First-principles data

We ran HSE06 + spin-orbit coupling on the zinc oxide/Mg0.375Zn0.625O interface grown on Cd0.25Zn0.75O(0001) (remark: this method failed a lab check: barrier for holes) and found that its valence band offset of ZnO with respect to Mg0.375Zn0.625O is 0.251 eV.
We ran r2SCAN+rVV10 with HSE06 band edges on nickel(001) deposited on yttrium phosphate (100) (zircon type) and found that its barrier height ΦBn is 3.70 eV.
When Zr5Si3O (P63/mcm, no. 193) is calculated with r²SCAN, the weight gain in the first step of magnesium uptake is 2.2 %.
We ran r2SCAN+rVV10 on Fm-3m CsF(100) on Pm-3m SrTiO3(100) and found that its work of separation W_sep is 0.712 J/m^2, its d_min (film–substrate) is 1.95 Å and its interfacial dipole shift is -2.08 eV.
We ran r²SCAN on NdPtSi (I41md, no. 109) and found that its exothermicity of the reaction with Mg(s) is 0.20 eV per Mg atom and its weight gain in the first step of magnesium uptake is 8.8 %.
When YBiHf2O8 (P2, no. 3) is calculated with r²SCAN, the ΔEf is -2.96 eV atom⁻¹.
We ran r2SCAN+rVV10 on a film of tantalum diarsenide (20-1) on palladium monotelluride (10-10) and found that its work of separation W_sep is 1.00 J/m^2, its d_min (film–substrate) is 2.47 Å and its Φ(TaAs2) − Φ(PdTe) is 0.139 eV.
When the tungsten diselenide (0001)/Zn2PN3(100) heterojunction is calculated with r2SCAN+rVV10 with HSE06 band edges, the valence band offset of WSe2 with respect to Zn2PN3 is 0.712 eV and the conduction band offset of WSe2 with respect to Zn2PN3 is -2.08 eV.